DFT results

Crystal  Case  Functional  Remark  Quadrupole coupling C_Q of ¹⁷O [MHz]
low-density non-crystalline InGaZnO4 (mass density 5.53 g/cm³)  O atom (bonded to 3 In and 1 Zn; 3.33 Å from the defect) at interstitial H (charge -1; as H on metal; nearest metals In at 1.8 Å, In at 2.0 Å, In at 3.3 Å, Zn at 3.4 Å and Ga at 3.4 Å)  HSE06 on r²SCAN geometries  such values missed their lab check; a learned potential made the glass; usually not the lowest form at this charge  3.83